Calculated properties

[GW (G₀W₀@r²SCAN)] CdIn2S4 (cadmium indium sulfide) (Fd-3m, no. 227), start: r²SCAN: calculated energy band gap = 2.35 eV [measured: band gap = 2.21 eV (300 K, indirect, reflectivity)]
[r2SCAN meta-GGA] Al2MnRh (I4/mmm, no. 139): calculated energy band gap = 0.00 eV
[HSE06 hybrid DFT] Ag2MgSiTe4 (I-42m, no. 121): calculated energy band gap = 1.42 eV
[HSE06 hybrid DFT] stannite-type Cu2HgSiTe4: calculated energy band gap = 0.88 eV
[HSE06 hybrid DFT] K2MnTe2 (Ibam, no. 72): calculated energy band gap = 3.20 eV
[r2SCAN meta-GGA] DyCd (Pm-3m) (remark: 4f levels left out): calculated energy band gap = 0.00 eV
[DD-r²SCANH with spin-orbit coupling] O7Te3Tl2 (P-1, no. 2): calculated energy band gap = 4.30 eV
[evGW0] Ca2Cl2O2 (C2/m, no. 12): calculated energy band gap = 7.91 eV